First-principles data

| Compound | Space group | Method | L* | Redness (a*) | b* value | CIELAB chroma |
|---|---|---|---|---|---|---|
| Au₅Ga₂Ge₂ | C2/m | r2SCAN | 88 | -1 | 4 | 4 |
| La₆NOSn₂ | Fm3̄m | r²SCAN+rVV10 | 74 | -2 | 5 | 5 |
| Ag₃Au₂Pd₂ | C2/m | r2SCAN | 80 | 2 | 5 | 5 |
| Sc2MgNb | Cmmm | r2SCAN | 80 | 1 | 4 | 4 |